Task: estimate the MS-PBEl result for RaFe2Bi2 [I4/mmm] (remark: doubtful: it includes the strain energy of another functional's geometry).
Answer: formation energy from the elements 0.02 eV atom⁻¹